Computed values

Within GGA-PBE, cubic CsO4Cl ((111) in-plane biaxial strain of +1.2%) is found to have a strain energy Es of -0.024 meV atom⁻¹ and an average of the two in-plane principal stresses (tension taken as positive) of 0.169 GPa. Within PET-OMat-S (machine-learned potential), 24R-ZnS (No. 160) ((11-20) in-plane biaxial strain of -1.5%) is found to have a strain energy Es of 3.779 meV atom⁻¹ and an average of the two in-plane principal stresses (tension taken as positive) of -1.981 GPa. monoclinic SnGe3S4 (No. 6) (in the SnGe3Se4 lattice) was studied in rev-vdW-DF2, where its mean nearest-neighbour (NN) spacing equals 2.476 Å and its average distance from the S site to its 3 nearest neighbors equals 2.551 Å. orthorhombic HfTi2Ta3N6 (No. 25) ([001] axis strained uniaxially by +1.5%) was studied in GGA-PBE, where its lattice constant a equals 3.082 Å, its unit-cell parameter b equals 4.370 Å, its lattice parameter c equals 9.489 Å, its ρ equals 11.71 g/cc, its mean nearest-neighbour (NN) spacing equals 2.173 Å and its shortest Ti–X distance (X in the first shell) equals 2.137 Å. Within GGA-PBE, orthorhombic MgZnCu (No. 74) ([100] axis strained uniaxially by +1.2%) is found to have a D(E) averaged from about 0.2 eV below to about 0.2 eV above EF of 0.253 states/eV per atom and a uniaxial stress σ (positive in tension) of 1.701 GPa. Within GGA-PBEsol, lonsdaleite (C) (No. 194) (+2% (0001) biaxial strain, out-of-plane dimension fixed) is found to have a calculated electronic band gap of 3.2 eV. Experiment gives unstrained C (diamond, Fd-3m) a band gap of 5.4 eV (300 K). Within SevenNet-l3i5+D3(BJ) (machine-learned potential), tetragonal K2CdF2Cl2 (No. 123) is found to have a minimum optical phonon frequency ω_min at the Γ point (imaginary modes negative) of 55.58 1/cm. Within DFT-LDA, rhombohedral Co4NiSi10 (No. 166) ((10-10) in-plane biaxial strain of +1.6%) is found to have a lattice parameter c of 46.51 Å, a ρ of 5.096 g/cc, a mean nearest-neighbour (NN) spacing of 2.281 Å, a shortest Si–X distance (X in the first shell) of 2.267 Å, a distance from Si to its farthest first-shell neighbor of 2.682 Å and a perpendicular strain ε⊥ along the (10-10) normal of -1.387 %.